Simulation summary

trigonal Al3 Ni2 in P-3m1, N at a vacancy trap on the Ni sublattice by PBEsol on rescaled r2SCAN geometries (remark: not checked against measurements; the lowest interstitial has a host atom off its site, which may take a high barrier to reach; in the undisturbed crystal it would dissolve less, bind to vacancies more strongly and perhaps move faster) -> log₁₀(N_vac/N_host) for a trapped N fraction of 0.5 at T = 100 °C -14.8, log₁₀(N_vac/N_host) for a trapped N fraction of 0.5 at T = 400 °C -7.9, log₁₀(N_vac/N_host) for a trapped N fraction of 0.5 at T = 800 °C -4.7